First-principles data

formula; case; theory; ECN of N; d_mean(N), bond length [angstrom]
planar-constrained hexagonal h-GaN with 8.33% of the cations replaced by Li and 16.7% by Hf; relaxed lattice parameters and positions (zero stress), one Ga₃₆Hf₈Li₄N₄₈ SQS, no configurational averaging; r²SCAN+rVV10; 3.9; 2.000
B3-type GaN with cation-site occupancies of 4.17% Li and 8.33% Si; relaxed lattice parameters and positions (zero stress), one Ga₄₂Si₄Li₂N₄₈ SQS, no configurational averaging; r²SCAN+rVV10; 3.8; 1.919
planar-constrained hexagonal h-GaN with 12.5% of the cations replaced by Sr and 12.5% by Sn; relaxed lattice parameters and positions (zero stress), one Ga₃₆Sr₆Sn₆N₄₈ SQS, no configurational averaging; r²SCAN+rVV10; 3.3; 1.991
rock-salt AlN co-doped with 16.7 at.% Ga and 16.7 at.% Lu (cation basis); relaxed lattice parameters and positions (zero stress), one Al₃₂Ga₈Lu₈N₄₈ SQS, no configurational averaging; r²SCAN+rVV10; 5.6; 2.085